First-principles data

Within DFT-HSE06, In5Ga3 in Fmmm (remark: doubtful: the cell and its end members may not have kept one structure) is found to have an enthalpy of mixing ΔH_mix with respect to pure I4/mmm indium and I4/mmm gallium of 35.75 meV atom⁻¹.